Calculated properties

Compound, Space group, System, experimental value, Method, Remark, Work function [eV]
TaFe, Pm-3m, "(110) surface, 4.3 Å film", -, HSE06 hybrid DFT, doubtful, 4.57
Ni1 Ru1 Si1, -, "(001)-cut slab, roughly 10 angstroms thick, using the ordered phase's crystallographic axes, outermost nickel atoms replaced by cobalt", -, r2SCAN meta-GGA, doubtful, 4.50
Ir3 Pt1, P4/mmm, "(1 1 0) facet, t_film = 9.6 Å", -, HSE06 hybrid DFT, -, 5.74
Cu1 Sr1, R-3m, "(11-20) facet, t_film = 8.5 Å", -, optB88-vdW, -, 2.91
Pt2 Rh2 Ti3, C2/m, "(0 0 1) facet, t_film = 18.8 Å", -, BLYP, -, 4.12
Au4ZnGe, Fddd, "(100) surface, 9.4 Å film", -, optPBE-vdW, -, 4.79
Ga1 Rh2 V1, I4/mmm, "(1 0 0) facet, t_film = 7.8 Å", -, DFT-LDA, -, 4.72
4H-Ag, -, "(11-20) facet, t_film = 5.7 Å", Ag (Fm-3m): work function = 4.3 eV (approximate), HSE03, doubtful, 3.96
Ca5 Ga1 Zn4, P4/mmm, "(1 0 1) facet, t_film = 14.2 Å", -, HSE06 hybrid DFT, -, 3.16
Co1 S4 Ti2, C2/m, "(1 0 0) facet, t_film = 5.5 Å", -, DFT (PBEsol), -, 3.36
LaAg2Zn, R-3m, "(11-20) surface, 4.6 Å film", -, optPBE-vdW, -, 3.84
ZrPd4Zn5, P4/mmm, "(110) surface, 6.5 Å film", -, r2SCAN+SOC, -, 4.47